DFT results

[HSE06] Sn₂Mn₂Ca in I4/mmm: volume = 25 Å3/atom
[PBEsol] Pd₄HfLu₃ in Cm, -0.8% uniaxial strain along [001]: DOS near EF (about ±0.2 eV) = 0.552 states/eV per atom, E_strained − E_unstrained = 0.317 meV/atom, applied uniaxial stress (σ > 0 for tension) = -0.791 GPa
[HSE06] RuMo₃CN in C2: theoretical bandgap = 0.0 eV
[PET-OMat-S (machine-learned potential)] IrRuLaB₂ in I4̄m2: Hill shear modulus = 72.26 GPa, Young's modulus (Voigt–Reuss–Hill average) = 181.9 GPa, elastic constant C11 = 296.1 GPa, elastic constant C12 = 104.0 GPa, elastic constant C13 = 45.23 GPa, elastic constant C33 = 193.2 GPa
[r2SCAN] ordered CdSe₀.₅S₀.₅ in P3m1, 4 + 4 superlattice: density = 5.146 g/cm3, mean nearest-neighbour distance = 2.588 Å, lattice parameter along the a axis = 4.251 Å, unit-cell parameter c = 27.70 Å, average distance d_avg from S to the 4 nearest atoms = 2.566 Å, average distance d_avg from Se to the 4 nearest atoms = 2.638 Å
[r2SCAN+D3(BJ)-ATM+SOC] InAl4P4Sb in R3m (remark: doubtful: it includes the strain energy of another functional's geometry): formation energy per atom = -0.5 eV atom⁻¹
[HSE06] TlSrB₂O₆ in R3̄: theoretical bandgap = 0.0 eV
[N12] Sr₂SH₂ in I4/mmm: K0 = 46 GPa